crystal & system & functional & remark & result \\
\hline
an isolated pair of neutral Na and Sb atoms & lowest electronic state found & scalar-relativistic r2SCAN & - & gap from the lowest to the next electron configuration found with the atoms 1.3 Å apart 0.38 eV; gap from the lowest to the next electron configuration found with the atoms 1.4 Å apart 0.28 eV; gap from the lowest to the next electron configuration found with the atoms 1.5 Å apart 0.15 eV; gap from the lowest to the next electron configuration found with the atoms 1.6 Å apart 0.05 eV; gap from the lowest to the next electron configuration found with the atoms 1.8 Å apart 0.55 eV; gap from the lowest to the next electron configuration found with the atoms 2 Å apart 0.15 eV \\
an isolated pair of neutral Cs and Bi atoms & lowest electronic state found & scalar-relativistic r2SCAN & - & gap from the lowest to the next electron configuration found with the atoms 0.7 Å apart 0.25 eV; gap from the lowest to the next electron configuration found with the atoms 0.8 Å apart 0.01 eV; gap from the lowest to the next electron configuration found with the atoms 0.9 Å apart 0.31 eV; gap from the lowest to the next electron configuration found with the atoms 1 Å apart 0.63 eV; gap from the lowest to the next electron configuration found with the atoms 2.4 Å apart 0.73 eV; gap from the lowest to the next electron configuration found with the atoms 2.6 Å apart 0.02 eV \\
pair of neutral Kr and Ta atoms in vacuum & lowest electronic state identified & scalar-relativistic r2SCAN & - & gap from the lowest to the next electron configuration found with the atoms 3 Å apart 0.12 eV; gap from the lowest to the next electron configuration found with the atoms 3.25 Å apart 0.12 eV; gap from the lowest to the next electron configuration found with the atoms 3.5 Å apart 0.07 eV \\
an isolated pair of neutral Ru and Sb atoms & lowest electronic state found & scalar-relativistic r2SCAN & - & gap from the lowest to the next electron configuration found with the atoms 0.35 Å apart 0.68 eV; gap from the lowest to the next electron configuration found with the atoms 0.4 Å apart 0.25 eV; gap from the lowest to the next electron configuration found with the atoms 0.45 Å apart 0.56 eV; gap from the lowest to the next electron configuration found with the atoms 0.5 Å apart 0.35 eV; gap from the lowest to the next electron configuration found with the atoms 0.6 Å apart 0.41 eV; gap from the lowest to the next electron configuration found with the atoms 0.7 Å apart 0.26 eV \\
pair of neutral Ga and W atoms in vacuum & lowest electronic state identified & scalar-relativistic r2SCAN & - & gap from the lowest to the next electron configuration found with the atoms 0.6 Å apart 0.46 eV; gap from the lowest to the next electron configuration found with the atoms 0.8 Å apart 0.17 eV; gap from the lowest to the next electron configuration found with the atoms 0.9 Å apart 0.53 eV; gap from the lowest to the next electron configuration found with the atoms 1 Å apart 0.65 eV; gap from the lowest to the next electron configuration found with the atoms 1.1 Å apart 0.01 eV; gap from the lowest to the next electron configuration found with the atoms 1.2 Å apart 0.65 eV \\
pair of neutral Ni and I atoms in vacuum & lowest electronic state identified & scalar-relativistic r2SCAN & - & gap from the lowest to the next electron configuration found with the atoms 0.35 Å apart 0.55 eV; gap from the lowest to the next electron configuration found with the atoms 0.45 Å apart 0.97 eV; gap from the lowest to the next electron configuration found with the atoms 0.5 Å apart 0.10 eV; gap from the lowest to the next electron configuration found with the atoms 1.2 Å apart 0.68 eV; gap from the lowest to the next electron configuration found with the atoms 1.3 Å apart 0.57 eV; gap from the lowest to the next electron configuration found with the atoms 1.6 Å apart 0.67 eV \\
pair of neutral N and Mn atoms in vacuum & lowest electronic state identified & scalar-relativistic r2SCAN & - & gap from the lowest to the next electron configuration found with the atoms 0.4 Å apart 0.18 eV; gap from the lowest to the next electron configuration found with the atoms 0.45 Å apart 0.03 eV; gap from the lowest to the next electron configuration found with the atoms 0.5 Å apart 0.08 eV; gap from the lowest to the next electron configuration found with the atoms 0.6 Å apart 0.03 eV; gap from the lowest to the next electron configuration found with the atoms 0.7 Å apart 0.48 eV; gap from the lowest to the next electron configuration found with the atoms 1.2 Å apart 0.67 eV \\
pair of neutral Na and Hg atoms in vacuum & lowest electronic state identified & scalar-relativistic r2SCAN & - & gap from the lowest to the next electron configuration found with the atoms 0.25 Å apart 0.49 eV; gap from the lowest to the next electron configuration found with the atoms 0.3 Å apart 0.47 eV; gap from the lowest to the next electron configuration found with the atoms 0.35 Å apart 0.38 eV; gap from the lowest to the next electron configuration found with the atoms 0.4 Å apart 0.84 eV; gap from the lowest to the next electron configuration found with the atoms 0.7 Å apart 0.26 eV; gap from the lowest to the next electron configuration found with the atoms 0.8 Å apart 0.21 eV \\
pair of neutral H and C atoms in vacuum & lowest electronic state identified & scalar-relativistic r2SCAN & - & gap from the lowest to the next electron configuration found with the atoms 0.45 Å apart 0.17 eV; gap from the lowest to the next electron configuration found with the atoms 0.5 Å apart 0.19 eV; gap from the lowest to the next electron configuration found with the atoms 0.6 Å apart 0.18 eV; gap from the lowest to the next electron configuration found with the atoms 0.7 Å apart 0.14 eV; gap from the lowest to the next electron configuration found with the atoms 0.8 Å apart 0.06 eV; gap from the lowest to the next electron configuration found with the atoms 0.9 Å apart 0.04 eV \\
an isolated pair of neutral S and Nb atoms & lowest electronic state found & scalar-relativistic r2SCAN & - & gap from the lowest to the next electron configuration found with the atoms 0.2 Å apart 0.02 eV; gap from the lowest to the next electron configuration found with the atoms 0.25 Å apart 0.23 eV; gap from the lowest to the next electron configuration found with the atoms 0.3 Å apart 0.34 eV; gap from the lowest to the next electron configuration found with the atoms 0.35 Å apart 0.30 eV; gap from the lowest to the next electron configuration found with the atoms 0.6 Å apart 0.76 eV; gap from the lowest to the next electron configuration found with the atoms 0.7 Å apart 0.27 eV \\
an isolated pair of neutral He and Re atoms & lowest electronic state found & scalar-relativistic r2SCAN & - & gap from the lowest to the next electron configuration found with the atoms 1.5 Å apart 0.07 eV; gap from the lowest to the next electron configuration found with the atoms 1.6 Å apart 0.42 eV; gap from the lowest to the next electron configuration found with the atoms 1.8 Å apart 0.63 eV; gap from the lowest to the next electron configuration found with the atoms 2 Å apart 0.79 eV; gap from the lowest to the next electron configuration found with the atoms 2.2 Å apart 0.92 eV \\
pair of neutral Ti and Os atoms in vacuum & lowest electronic state identified & scalar-relativistic r2SCAN & - & gap from the lowest to the next electron configuration found with the atoms 0.3 Å apart 0.13 eV; gap from the lowest to the next electron configuration found with the atoms 0.35 Å apart 0.06 eV; gap from the lowest to the next electron configuration found with the atoms 0.4 Å apart 0.83 eV; gap from the lowest to the next electron configuration found with the atoms 0.45 Å apart 0.58 eV; gap from the lowest to the next electron configuration found with the atoms 0.5 Å apart 0.04 eV; gap from the lowest to the next electron configuration found with the atoms 0.6 Å apart 0.72 eV \\
pair of neutral Pd and Au atoms in vacuum & lowest electronic state identified & scalar-relativistic r2SCAN & - & gap from the lowest to the next electron configuration found with the atoms 1.2 Å apart 0.54 eV; gap from the lowest to the next electron configuration found with the atoms 1.3 Å apart 0.17 eV; gap from the lowest to the next electron configuration found with the atoms 1.4 Å apart 0.46 eV; gap from the lowest to the next electron configuration found with the atoms 1.5 Å apart 0.58 eV; gap from the lowest to the next electron configuration found with the atoms 1.6 Å apart 0.57 eV; gap from the lowest to the next electron configuration found with the atoms 1.8 Å apart 0.45 eV \\
pair of neutral Si atoms in vacuum & lowest electronic state identified & scalar-relativistic r2SCAN & - & gap from the lowest to the next electron configuration found with the atoms 0.125 Å apart 0.98 eV; gap from the lowest to the next electron configuration found with the atoms 0.3 Å apart 0.78 eV; gap from the lowest to the next electron configuration found with the atoms 0.35 Å apart 0.11 eV; gap from the lowest to the next electron configuration found with the atoms 0.4 Å apart 0.13 eV; gap from the lowest to the next electron configuration found with the atoms 0.45 Å apart 0.04 eV; gap from the lowest to the next electron configuration found with the atoms 1.6 Å apart 0.63 eV \\
pair of neutral Nb and In atoms in vacuum & lowest electronic state identified & scalar-relativistic r2SCAN & - & gap from the lowest to the next electron configuration found with the atoms 1.6 Å apart 0.10 eV; gap from the lowest to the next electron configuration found with the atoms 1.8 Å apart 0.10 eV; gap from the lowest to the next electron configuration found with the atoms 2 Å apart 0.31 eV; gap from the lowest to the next electron configuration found with the atoms 2.2 Å apart 0.46 eV; gap from the lowest to the next electron configuration found with the atoms 2.4 Å apart 0.60 eV \\
an isolated pair of neutral He and Sc atoms & lowest electronic state found & scalar-relativistic r2SCAN & - & gap from the lowest to the next electron configuration found with the atoms 1.4 Å apart 0.12 eV; gap from the lowest to the next electron configuration found with the atoms 1.5 Å apart 0.14 eV; gap from the lowest to the next electron configuration found with the atoms 1.6 Å apart 0.16 eV; gap from the lowest to the next electron configuration found with the atoms 1.8 Å apart 0.20 eV; gap from the lowest to the next electron configuration found with the atoms 2 Å apart 0.17 eV; gap from the lowest to the next electron configuration found with the atoms 2.2 Å apart 0.15 eV \\
an isolated pair of neutral Si and I atoms & lowest electronic state found & scalar-relativistic r2SCAN & - & gap from the lowest to the next electron configuration found with the atoms 0.25 Å apart 0.71 eV; gap from the lowest to the next electron configuration found with the atoms 0.3 Å apart 0.64 eV; gap from the lowest to the next electron configuration found with the atoms 0.35 Å apart 0.16 eV; gap from the lowest to the next electron configuration found with the atoms 0.5 Å apart 0.36 eV; gap from the lowest to the next electron configuration found with the atoms 0.6 Å apart 0.01 eV; gap from the lowest to the next electron configuration found with the atoms 0.8 Å apart 0.56 eV \\
pair of neutral As and Au atoms in vacuum & lowest electronic state identified & scalar-relativistic r2SCAN & - & gap from the lowest to the next electron configuration found with the atoms 0.35 Å apart 0.03 eV; gap from the lowest to the next electron configuration found with the atoms 1 Å apart 0.73 eV; gap from the lowest to the next electron configuration found with the atoms 1.1 Å apart 0.82 eV; gap from the lowest to the next electron configuration found with the atoms 1.2 Å apart 1 eV; gap from the lowest to the next electron configuration found with the atoms 1.3 Å apart 0.99 eV; gap from the lowest to the next electron configuration found with the atoms 1.4 Å apart 0.98 eV \\
pair of neutral P and Ca atoms in vacuum & lowest electronic state identified & scalar-relativistic r2SCAN & - & gap from the lowest to the next electron configuration found with the atoms 0.35 Å apart 0.12 eV; gap from the lowest to the next electron configuration found with the atoms 0.4 Å apart 0.72 eV; gap from the lowest to the next electron configuration found with the atoms 0.7 Å apart 0.30 eV; gap from the lowest to the next electron configuration found with the atoms 0.8 Å apart 0.65 eV; gap from the lowest to the next electron configuration found with the atoms 0.9 Å apart 0.89 eV; gap from the lowest to the next electron configuration found with the atoms 1 Å apart 0.24 eV \\
pair of neutral Kr and W atoms in vacuum & lowest electronic state identified & scalar-relativistic r2SCAN & - & gap from the lowest to the next electron configuration found with the atoms 0.45 Å apart 0.51 eV; gap from the lowest to the next electron configuration found with the atoms 0.5 Å apart 0.98 eV; gap from the lowest to the next electron configuration found with the atoms 0.6 Å apart 0.90 eV; gap from the lowest to the next electron configuration found with the atoms 0.7 Å apart 0.86 eV; gap from the lowest to the next electron configuration found with the atoms 0.8 Å apart 0.83 eV; gap from the lowest to the next electron configuration found with the atoms 0.9 Å apart 0.81 eV \\
an isolated pair of neutral S and Sb atoms & lowest electronic state found & scalar-relativistic r2SCAN & - & gap from the lowest to the next electron configuration found with the atoms 0.45 Å apart 0.97 eV; gap from the lowest to the next electron configuration found with the atoms 0.5 Å apart 0.29 eV; gap from the lowest to the next electron configuration found with the atoms 0.6 Å apart 0.55 eV \\
an isolated pair of neutral Zr and Pt atoms & lowest electronic state found & scalar-relativistic r2SCAN & - & gap from the lowest to the next electron configuration found with the atoms 0.8 Å apart 0.88 eV; gap from the lowest to the next electron configuration found with the atoms 0.9 Å apart 0.92 eV; gap from the lowest to the next electron configuration found with the atoms 1 Å apart 0.81 eV; gap from the lowest to the next electron configuration found with the atoms 1.1 Å apart 0.61 eV; gap from the lowest to the next electron configuration found with the atoms 1.2 Å apart 0.32 eV; gap from the lowest to the next electron configuration found with the atoms 1.3 Å apart 0.02 eV \\
an isolated pair of neutral B and I atoms & lowest electronic state found & scalar-relativistic r2SCAN & the basis may hold a barely bound electron too tightly & gap from the lowest to the next electron configuration found with the atoms 0.15 Å apart 0.63 eV \\
pair of neutral Ga and Zr atoms in vacuum & lowest electronic state identified & scalar-relativistic r2SCAN & - & gap from the lowest to the next electron configuration found with the atoms 1.4 Å apart 0.40 eV; gap from the lowest to the next electron configuration found with the atoms 1.5 Å apart 0.08 eV; gap from the lowest to the next electron configuration found with the atoms 1.6 Å apart 0.17 eV; gap from the lowest to the next electron configuration found with the atoms 1.8 Å apart 0.42 eV; gap from the lowest to the next electron configuration found with the atoms 2 Å apart 0.09 eV; gap from the lowest to the next electron configuration found with the atoms 2.2 Å apart 0.43 eV \\
pair of neutral Be and Xe atoms in vacuum & lowest electronic state identified & scalar-relativistic r2SCAN & - & gap from the lowest to the next electron configuration found with the atoms 2.2 Å apart 0.67 eV \\
pair of neutral Cl and Zn atoms in vacuum & lowest electronic state identified & scalar-relativistic r2SCAN & - & gap from the lowest to the next electron configuration found with the atoms 0.25 Å apart 0.88 eV; gap from the lowest to the next electron configuration found with the atoms 0.3 Å apart 0.94 eV; gap from the lowest to the next electron configuration found with the atoms 0.35 Å apart 0.38 eV; gap from the lowest to the next electron configuration found with the atoms 0.4 Å apart 0.73 eV; gap from the lowest to the next electron configuration found with the atoms 0.45 Å apart 0.35 eV; gap from the lowest to the next electron configuration found with the atoms 0.6 Å apart 0.30 eV \\
pair of neutral K and Hf atoms in vacuum & lowest electronic state identified & scalar-relativistic r2SCAN & - & gap from the lowest to the next electron configuration found with the atoms 0.9 Å apart 0.26 eV; gap from the lowest to the next electron configuration found with the atoms 1 Å apart 0.35 eV; gap from the lowest to the next electron configuration found with the atoms 1.1 Å apart 0.38 eV; gap from the lowest to the next electron configuration found with the atoms 1.2 Å apart 0.25 eV; gap from the lowest to the next electron configuration found with the atoms 1.3 Å apart 0.27 eV; gap from the lowest to the next electron configuration found with the atoms 1.4 Å apart 0.09 eV \\
an isolated pair of neutral H and Ir atoms & lowest electronic state found & scalar-relativistic r2SCAN & - & gap from the lowest to the next electron configuration found with the atoms 0.7 Å apart 0.09 eV; gap from the lowest to the next electron configuration found with the atoms 0.8 Å apart 0.06 eV; gap from the lowest to the next electron configuration found with the atoms 0.9 Å apart 0.01 eV; gap from the lowest to the next electron configuration found with the atoms 1 Å apart 0.09 eV; gap from the lowest to the next electron configuration found with the atoms 1.1 Å apart 0.16 eV; gap from the lowest to the next electron configuration found with the atoms 1.2 Å apart 0.23 eV \\
pair of neutral Ga and Rh atoms in vacuum & lowest electronic state identified & scalar-relativistic r2SCAN & - & gap from the lowest to the next electron configuration found with the atoms 0.3 Å apart 0.94 eV; gap from the lowest to the next electron configuration found with the atoms 0.35 Å apart 0.54 eV; gap from the lowest to the next electron configuration found with the atoms 0.4 Å apart 0.78 eV; gap from the lowest to the next electron configuration found with the atoms 0.5 Å apart 0.06 eV; gap from the lowest to the next electron configuration found with the atoms 0.8 Å apart 0.95 eV; gap from the lowest to the next electron configuration found with the atoms 0.9 Å apart 0.43 eV \\
pair of neutral He and Ag atoms in vacuum & lowest electronic state identified & scalar-relativistic r2SCAN & - & gap from the lowest to the next electron configuration found with the atoms 0.07 Å apart 0.20 eV; gap from the lowest to the next electron configuration found with the atoms 0.1 Å apart 0.27 eV; gap from the lowest to the next electron configuration found with the atoms 0.125 Å apart 0.32 eV; gap from the lowest to the next electron configuration found with the atoms 0.15 Å apart 0.34 eV; gap from the lowest to the next electron configuration found with the atoms 0.2 Å apart 0.38 eV; gap from the lowest to the next electron configuration found with the atoms 0.25 Å apart 0.52 eV \\
an isolated pair of neutral As and Pd atoms & lowest electronic state found & scalar-relativistic r2SCAN & - & gap from the lowest to the next electron configuration found with the atoms 0.3 Å apart 0.75 eV; gap from the lowest to the next electron configuration found with the atoms 0.5 Å apart 0.74 eV; gap from the lowest to the next electron configuration found with the atoms 0.8 Å apart 0.58 eV; gap from the lowest to the next electron configuration found with the atoms 0.9 Å apart 0.75 eV; gap from the lowest to the next electron configuration found with the atoms 1 Å apart 0.44 eV; gap from the lowest to the next electron configuration found with the atoms 1.2 Å apart 0.86 eV \\
pair of neutral N and Bi atoms in vacuum & lowest electronic state identified & scalar-relativistic r2SCAN & - & gap from the lowest to the next electron configuration found with the atoms 0.5 Å apart 0.53 eV; gap from the lowest to the next electron configuration found with the atoms 0.7 Å apart 0.20 eV; gap from the lowest to the next electron configuration found with the atoms 0.9 Å apart 0.57 eV; gap from the lowest to the next electron configuration found with the atoms 1 Å apart 0.46 eV; gap from the lowest to the next electron configuration found with the atoms 1.1 Å apart 0.35 eV \\